Simulation summary

[scalar-relativistic Hartree-Fock] an isolated pair of neutral B and Hg atoms, lowest electronic state found, relative to the separate atoms (remark: not checked against measurements): interaction energy (0.2 Å apart) = 6349.4 eV, interaction energy (0.25 Å apart) = 3926.9 eV, interaction energy (0.3 Å apart) = 2588.4 eV, interaction energy (0.35 Å apart) = 1760.5 eV, interaction energy (0.4 Å apart) = 1231.4 eV, interaction energy (0.45 Å apart) = 887.4 eV
[r2SCAN+rVV10] RuO4 adsorbed on hydroxylated hexagonal La2O3(0001), with 10.0 OH per nm², coverage 0.83 per nm², intact (remark: one of several forms of this termination; the surface is metastable, as it has a lower form): net Bader charge on the adsorbate = -0.92 e, vacuum level shift on adsorption = 1.04 eV, magnitude of the adsorbate's Hirshfeld spin moment = 0.98 μB
[a mean-field microkinetic model on RPBE//rev-vdW-DF2 (worse than guessing on published processes)] thermally activated ALD of Mo on molybdenum (110) with a MoO2(2,4-pentanedionate)2 half-cycle followed by the Al(CH3)3 half-cycle, doses: 10 Pa for 2 s then 100 Pa for 10 s, with 5 s purges, acac: acetylacetonate (remark: this model missed its lab check; the model has no sink for the precursor's carbon, so any that stays limits growth; saturation is unsure, as dense layers rebuild the surface; no growth of Mo, with solid Al2O3 favoured; that may be false, as this functional puts deposition too far uphill; not yet steady): net Mo growth per cycle (300 °C) = 0.00 atoms/nm²
[r2SCAN] hcp Ru(0001) / D022 Al3Ti(112) junction, written bottom/top, 13:3 surface unit cells matched, mismatch strain up to 2%, each crystal twisted by 21° from the previous one (close-packed rows) (remark: this method missed its lab check; an idealized interface; it has moments that may be an artifact): work of adhesion (between the lower Ru and the upper Al3Ti) = 4.13 J/m²
[r2SCAN ΔSCF on r2SCAN+rVV10 geometries] bare Ge(100), with buckled dimers (p(2×2)), N atom (bonded to 2 C, and to Ge of the surface) of intact adsorbed pyridine, coverage 0.78 per nm² (remark: not checked against measurements): initial-state part of the N 1s shift (relative to N bonded to 2 C in gaseous pyridine) = 3.12 eV
[rev-vdW-DF2] Ni(iPr-dad) adsorbed on Ni-terminated δ-Ni2Si(100) (axes b < a < c), iPr-dad: 1,4-diisopropyl-1,4-diazabutadiene: net Bader charge on the adsorbate = -0.33 e, work function change on adsorption (one adsorbate per 1.57 nm²) = -0.91 eV, highest harmonic wavenumber of the adsorbate = 3044 cm-1
[r2SCAN+rVV10] 180-degree domain wall lying in (010) in ferroelectric Pca21 Zr0.911Si0.089O2, tetragonal pattern flipped at the wall, polar layers unshifted, local structure as in the Pbca phase, one random solid-solution snapshot, N = 168 sites: lattice constant a (of a single domain) = 5.202 Å, lattice constant b (of a single domain) = 5.060 Å, lattice constant c (of a single domain) = 5.051 Å
[HSE06 on r2SCAN geometries] a-InGaZnO (In:Ga:Zn = 1:1:4), O atom (bonded to 1 In and 3 Zn; 3.48 Å from the defect) at interstitial H (charge -1; as H on metal; nearest metals Ga at 1.6 Å, Zn at 2.6 Å, Zn at 2.9 Å, Zn at 3.0 Å and Zn at 3.0 Å) (remark: such values missed their lab check; a learned potential made the glass; usually not the lowest form at this charge): quadrupole coupling C_Q of ¹⁷O = 3.52 MHz
[r2SCAN+rVV10] H2S/Si(100)-(2×1) with OH and H on opposite ends of each dimer and every OH on the same side of the row, intact molecule, surface coverage 0.85 nm^-2 (remark: not checked against measurements): adsorption energy (negative if bound) = -0.42 eV
[r2SCAN+rVV10] fluorinated α-Al2O3(0001), with 15.3 F per nm², ligand transfer F* + BBr3 → Br* + BFBr2, which hands Br to a top Al atom (originally bonded to 3 O and 3 F), 1.37 nm² cell (remark: a surface atom is also pulled from its site; the product has a lower form): zero-point correction to the reaction energy (from the separated reactants to the separated products) = 0.00 eV
[LAK] NiPdGe in P4/nmm, r2SCAN structure: mean Fermi velocity = 6.49 ×10⁵ m/s
[transition-state theory on r2SCAN+rVV10] bare Ru(0001), bis(ethylcyclopentadienyl)ruthenium adsorbed on a full inhibitor layer of pyridine (bound by pyridine → pyridine*; 2.5 per nm²), 1.57 nm² cell, gas at 10 Pa (remark: not checked against measurements; with estimated vibrations): log10 of the equilibrium fractional coverage by the intact molecule, ignoring reactions (250 °C) = -6.3
[optB88-vdW//rev-vdW-DF2] elementary step HCOOH* + * → HCOO* + H* on Ni(111) (remark: the same calculation in rev-vdW-DF2 missed its lab check): activation barrier from the adsorbed reactant = 0.38 eV, energy of the transition state relative to the gas-phase reactant = -0.34 eV
[r2SCAN ΔSCF on r2SCAN+rVV10 geometries] (-111)-oriented monoclinic HfO2 after surface hydroxylation (2.3 × 10¹⁴ terminal and 2.3 × 10¹⁴ bridging OH groups/cm²), C atom (in C2H6HfO2; bonded to 3 H and O; C-O 1.43 Å) of the adsorbed product of the step O-H* + O-Hf(OMe)3* → (O)2Hf(OMe)2* + MeOH (earlier: Hf(OMe)4 monomer binds at O-H and loses OMe as MeOH), areal coverage of 0.76 per square nanometer (remark: its lab check passed, but had no case like this; the product may have lower forms): core-level C 1s binding energy (from the vacuum level of the adsorbate-free surface, calibrated to one measured line) = 290.89 eV
[PBE0-D3(BJ)] gaseous AlCl2(hmds), hmds: bis(trimethylsilyl)amido: dipole moment = 2.82 D, HOMO energy = -7.32 eV, calculated HOMO-LUMO gap = 6.73 eV, zero-point energy = 608.6 kJ/mol, standard entropy at 298 K = 616 J/(mol K), harmonic wavenumber of the strongest infrared band = 996 cm-1
[RPBE] single W adatom on θ-TaN(0001), with a full layer of NH in the places of the next N, unreacted with the surface (remark: the same calculation in r2SCAN+rVV10 missed its lab check; rests on an intact structure that is metastable against reacting with the surface; an idealized termination): binding energy against the free atom (positive if bound) = 3.58 eV